First-principles data

Q: What does HSE give for Ba2Ga4PdPt3 (space group #21)?
A: The density of states within about 0.4 eV of the Fermi level is 0.429 states/eV per atom.

Q: What does GGA-PBEsol give for a neutral vacant Se site in CaLaSe2 (space group #141) (32-atom cell)?
A: The density of states within about 0.4 eV of the Fermi level is 0.447 states/eV per atom.

Task: estimate the r²SCAN result for S replacing P (5-fold site) in Ca2Ni4P3Zn (space group #21) (1 in 9).
Answer: density of states within about 0.4 eV of the Fermi level 0.511 states/eV per atom

Task: estimate the HSE result for Co replacing Nb (5-fold site) in tetragonal N3Nb4 (1 in 20).
Answer: density of states within about 0.4 eV of the Fermi level 0.305 states/eV per atom, spin polarisation near the Fermi level 1.01 %, net spin moment of the cell 2.194 μB and largest spin moment on one atom 2.092 μB

Q: What does GGA-PBEsol give for Ta replacing Hf (6-fold site) in Ge2Hf3 (space group #127) (16.7% Ta)?
A: The density of states within about 0.4 eV of the Fermi level is 0.577 states/eV per atom.

Task: estimate the LDA result for Mn replacing Co in Co2IrNi (space group #123) (25% Mn).
Answer: density of states within about 0.4 eV of the Fermi level 1.473 states/eV per atom, spin polarisation near the Fermi level -1.74 %, net spin moment of the cell 7.781 μB and largest spin moment on one atom 2.402 μB

Task: estimate the N12 result for Hf replacing Ti (site 2 of 3) in Co4MoTi5 (space group #123) (1 in 20).
Answer: density of states within about 0.4 eV of the Fermi level 1.135 states/eV per atom

Q: What does r²SCAN give for a neutral vacant Ti site (next to 8 Ru) in CuRu4Ti5 (space group #83) (30-atom cell)?
A: The density of states within about 0.4 eV of the Fermi level is 0.570 states/eV per atom.

Task: estimate the HSEsol result for Pd2Ag2Zn (space group I4/mmm).
Answer: density of states within about 0.4 eV of the Fermi level 0.202 states/eV per atom

Task: estimate the r2SCAN+SOC result for Si replacing As in AsHfRh (space group #62) (1 in 8).
Answer: density of states within about 0.4 eV of the Fermi level 0.325 states/eV per atom

Q: What does HSE12 give for neutral antisite Pd on the Ni sublattice (6-fold site) in Ni5PdSe8 (space group #119) (28-atom cell)?
A: The density of states within about 0.4 eV of the Fermi level is 0.363 states/eV per atom.

Q: What does r²SCAN give for Au4Mo (space group #87)?
A: The density of states within about 0.4 eV of the Fermi level is 0.923 states/eV per atom.

Task: estimate the HSE06+D3(BJ) result for S2Se2VW (space group #1) (remark: doubtful: the cell's symmetry or starting geometry may have kept it from a lower structure).
Answer: density of states within about 0.4 eV of the Fermi level 0.336 states/eV per atom

Task: estimate the r²SCAN result for Si replacing Al in Al2BaMg5 (space group #71) (1 in 16).
Answer: density of states within about 0.4 eV of the Fermi level 0.385 states/eV per atom

Q: What does r2SCAN+D3(BJ) give for Al replacing Ge (site 2 of 2) in Ge3SnV12 (space group #47) (1 in 6)?
A: The density of states within about 0.4 eV of the Fermi level is 1.163 states/eV per atom.

Q: What does HSE12s give for Ga4Ir2Sc (space group #166)?
A: The density of states within about 0.4 eV of the Fermi level is 0.349 states/eV per atom.

Task: estimate the HISS result for neutral antisite Sr on the La sublattice (site 3 of 3) in La3O12SrTi4 (space group #25) (40-atom cell).
Answer: density of states within about 0.4 eV of the Fermi level 0.264 states/eV per atom

Q: What does GGA-PBEsol give for F6ScZr (space group #225)?
A: The density of states within about 0.4 eV of the Fermi level is 0.566 states/eV per atom.

Q: What does BLYP give for Ti2TaNbAl10Hg2 (space group P4mm) (middle pair)?
A: The density of states within about 0.4 eV of the Fermi level is 0.556 states/eV per atom.

Q: What does GGA-PBEsol give for a neutral vacant Y site (next to 2 As, 1 Bi and 3 Sb) in As2BiSb3Y6 (space group #2) (36-atom cell)?
A: The density of states within about 0.4 eV of the Fermi level is 0.313 states/eV per atom.

Q: What does rev-vdW-DF2 give for Li replacing Pt (site 2 of 2) in D024 Pt3Ti (space group #194) (1 in 24)?
A: The density of states within about 0.4 eV of the Fermi level is 0.560 states/eV per atom.

Q: What does MS-PBEl give for Tl substituting for Al (site 3 of 5) in La2GaAl7 (space group P-4m2) (14.3% Tl)?
A: The density of states within about 0.4 eV of the Fermi level is 0.504 states/eV per atom.

Task: estimate the HSE result for Al9Hf2Sc (space group #123).
Answer: density of states within about 0.4 eV of the Fermi level 0.317 states/eV per atom

Q: What does GGA-PBEsol give for As3Ba2Pd3 (space group #71)?
A: The density of states within about 0.4 eV of the Fermi level is 0.376 states/eV per atom.